Sn₃In₂Se₃Te₃ (C2/m); r²SCAN; mean distance from the In site to its 6 nearest neighbours 2.981 Å
Mo₂WIn₃O₁₂ (C2/m); r²SCAN; mean distance from the In site to its 6 nearest neighbours 2.154 Å
InBiSb₂S₃Te₃ (Pm); r2SCAN+D3(BJ); mean distance from the In site to its 6 nearest neighbours 2.820 Å
ordered InBr₀.₈I₀.₂ (C2/m); r²SCAN; mean distance from the In site to its 6 nearest neighbours 3.349 Å